Computed values

Mg1 S1 in #136, +1% (110) biaxial strain; PET-MAD-S 1.6+D3(BJ) (machine-learned potential); direction-averaged lattice contribution to the thermal conductivity at 300 K: 19.32 W m-1 K-1; basal-plane (⊥ c) lattice thermal conductivity at T = 300 K: 17.09 W m-1 K-1; lattice thermal conductivity in the c direction at 300 K: 23.78 W m-1 K-1; average κL at 300 K (isotopically pure): 19.96 W m-1 K-1
Cu1 Ge2 Pd1 Sc1 in #119, -2.4% (001) biaxial strain; r2SCAN; strain component in the direction normal to (001): 2.363 %
S8 Ta1 Ti2 W1 in #156; r²SCAN+D3(BJ); electronic DOS in a window of about ±0.4 eV centered on the Fermi energy: 0.354 states/eV per atom
tetragonal rutile VO2, uniaxial [110] strain of -1%; HSE06; maximum spin magnetic moment on a single atom: 0.891 Bohr magnetons; total energy per atom referenced to zero strain: 1.502 meV atom⁻¹; stress along the uniaxial loading direction (positive for tension): -5.012 GPa
Ca1 Ga1 Li1 Ni1 in #160, in the unit cell of SrNiLiGa; M11-L (remark: doubtful); average band velocity magnitude at EF: 3.644 10⁵ m/s
Sc3Bi2AgSe8 in R3m; r²SCAN+D3(BJ)-ATM+SOC; theoretical energy band gap: 0.88 eV
Al2 As3 B1 in #156; HSEsol; theoretical Eg (direct): 1.175 eV
FrKBr2 in R-3m, on the lattice of FrKI2; TPSS; theoretical energy band gap: 4.10 eV